Crystal  Symmetry  Case  Functional  Remark  Result
α-quartz SiO2(0001) with 9.7 geminal silanols per nm²  -  band of the bend of OH bonded to Si (the higher in wavenumber of 2 such; 7 modes per cell), 1.4 nm² cell  rev-vdW-DF2  such values missed their lab check in r2SCAN+rVV10  intensity-weighted mean harmonic frequency 1076 cm-1
diamond cubic silicon  Fd3̄m  N at an interstitial site adjacent to a substitutional Sn dopant, charge 0, Cs symmetry, local vibrational mode: the highest of 3  r2SCAN  -  harmonic vibrational frequency 913 cm-1; harmonic frequency calculated in the 64-atom host supercell with one k-point 928 cm-1; localised-mode wavenumber in the harmonic approximation for ¹⁵N rather than ¹⁴N on the defect's N site 889 cm-1
(0001) face of beta-Si₃N₄ carrying 6.0 NH₂ sites and 6.0 NH sites per nm²  -  band of the N-C stretch of CH3 bonded to N (the 3rd highest in wavenumber of 3 such; 2 modes per cell) at the reacting site after the step N-H* + Hf(NEtMe)4 → N-Hf(NEtMe)3* + HNEtMe, supercell cross-section 1.5 nm²  PBEsol  such values missed their lab check in r2SCAN+rVV10; the product may have lower forms  intensity-weighted mean harmonic frequency 990 cm-1
hydroxylated monoclinic HfO₂(1̄11) with terminal and bridging OH densities of 2.3 and 2.3 nm⁻² respectively  -  band of the O-H stretch of OH bonded to Hf (one mode per cell) at the reacting site after the step Mo(CO)6 → Mo(CO)5* + CO, supercell cross-section 1.3 nm²  PBEsol  such values missed their lab check in r2SCAN+rVV10; the product may have lower forms  harmonic frequency 3697 cm-1
otherwise hydrogen-terminated 4H-SiC(112̄0) surface  -  band of the bend of SiH bonded to three C (mixed with the motion of the slab's own bonds; skeletal bend at C bonded to four Si; the 2nd highest in wavenumber of 3 such; 8 modes per cell) at the reacting site after the step SiH4(g) → SiH3* + H* (at two bonded surface atoms (bare Si and bare C)), supercell cross-section 1.1 nm²  rev-vdW-DF2  the product may have lower forms; less sure, as it couples to atoms that were held  intensity-weighted mean harmonic frequency 786 cm-1